DFT results

When PtV3O9 (space group C2/c) is calculated with r²SCAN, the Pt magnetic moment is 0.22 μ_B.
We ran r²SCAN on Ca5ZnGa2 (space group I4/mcm) and found that its Zn magnetic moment is 0.27 μ_B.
When V₄Cr₃Al (space group P4/mmm) is calculated with r²SCAN, the V magnetic moment is -0.90 μ_B.
When Ca₂MnScO₆ (space group P2₁/c) is calculated with r²SCAN+U, the Mn magnetic moment is 2.49 μ_B.
When VCo₂Pt₈ (space group C2/m) is calculated with r²SCAN, the V magnetic moment is -1.45 μ_B and the Co magnetic moment is 2.17 μ_B.
When LaCdTl (space group P6₃/mmc) is calculated with r²SCAN, the La magnetic moment is 0.14 μ_B.
When La₈FeAg₂ (space group C2/m) is calculated with r²SCAN, the Fe magnetic moment is 1.47 μ_B.
We ran r²SCAN+rVV10 on Cs₂NaCu₂Cl₆ (space group C2/m) and found that its Cu magnetic moment is 0.33 μ_B.
When LiNiSnO4 (space group Imma) is calculated with r²SCAN+U, the Ni magnetic moment is 1.02 μ_B.
When Cs3MnF6 (space group I4/mmm) is calculated with r²SCAN+U, the Mn magnetic moment is 3.31 μ_B.
When Y₃Ag₄MnS₈ (space group C2/m) is calculated with r²SCAN, the Mn magnetic moment is 3.83 μ_B.
We ran r²SCAN+rVV10 on Cs₂KGdAt₆ (space group Fm3̄m) and found that its Gd magnetic moment is 7.01 μ_B.